Computed values

[HSE06 hybrid DFT] Si, gold–germanium complex (Au_Si–Ge_Si), μ_tot(q = +1) = 2 μB, μ_tot(q = 0) = 3 μB (remark: the spin is unsure): mass-weighted displacement ΔQ between the charge states (+1/0) = 1.44 amu^½ Å, largest displacement of an atom between the charge states (+1/0) = 0.06 Å
[DD-r2SCAN] MgO, nitrogen on the oxygen site (N_O), μ_tot(q = +4) = 1 μB, μ_tot(q = +3) = 0 μB (remark: it has rearranged away from the named sites; an unsure charge correction): mass-weighted displacement ΔQ between the charge states (+4/+3) = 1.56 amu^½ Å, largest displacement of an atom between the charge states (+4/+3) = 0.18 Å